DFT results

transition-state theory on rev-vdW-DF2//r2SCAN+rVV10 gives the reaction [C2H6N]* + Ru(dmbd)(CO)3 → [C2H6N]Ru(dmbd)(CO)2* + CO (Ru(dmbd)(CO)3 = tricarbonyl(2,3-dimethylbutadiene)ruthenium) at a full inhibitor layer of bis(dimethylamino)dimethylsilane (bound by SiMe2(NMe2)2 → SiC4H12N* + C2H6N*; 1.1 per nm²), less one molecule per cell, on bare TiN(100) (1.78 nm² cell, gas at 10 Pa) (remark: not checked against measurements; a lower path may exist; from a constrained structure, not a true saddle; with estimated vibrations) a log₁₀ of the net reaction rate per surface site (s⁻¹) at 150 °C, side reactions ignored of -23.5, a log₁₀ of the net reaction rate per surface site (s⁻¹) at 250 °C, side reactions ignored of -19.7 and a log₁₀ of the net reaction rate per surface site (s⁻¹) at 350 °C, side reactions ignored of -17.1. rev-vdW-DF2//r2SCAN+rVV10 predicts that the etch step (*Si)(*SiH)2SiH + HCl(g) → (*Si)(*SiH)2SiCl + H2(g) (HCl replacing H) on Si(110):H (1 H per top Si) (periodic slab with a lateral area of 1.25 nm²) (remark: not checked against measurements) has an adsorption energy ΔE$_{ads}$ of the unreacted species (more negative = more strongly bound) of -0.14 eV, a net energy change from isolated reactants to isolated products of -0.85 eV and a relative energy of the adsorbed product state (separated reactants = 0) of -0.10 eV. B2GP-PLYP-D3(BJ)//ωB97X-D3(BJ) gives the electron-induced heterolytic cleavage As(O)H$_2$ → AsH$_2$⁺ + O⁻ in the gas phase (remark: not checked against measurements) a thermodynamic energy threshold E$_{thr}$ at 0 K of 11.13 eV. LAK on r2SCAN geometries gives an O atom (bonded to 2 In and 2 Zn; 2.34 Å from the defect) at interstitial H (charge -1; as H on metal; nearest metals Zn at 1.8 Å, In at 2.0 Å, In at 2.4 Å, Ga at 2.7 Å and Ga at 2.7 Å) in melt-quenched amorphous InGaZnO$_4$ (quench rate 3 K/ps) (remark: such values missed their lab check; a learned potential made the glass; usually not the lowest form at this charge) a ¹⁷O C_Q of 2.30 MHz.